Calculated properties

Compound	Theory	Remark	Segregation energy from its most stable site in bulk Rh (negative if bound) [eV]
diffusion of Ag along the Σ9 (221)[1-10] symmetric tilt grain boundary of fcc Rh	RPBE	the same calculation in r2SCAN missed its lab check	-0.32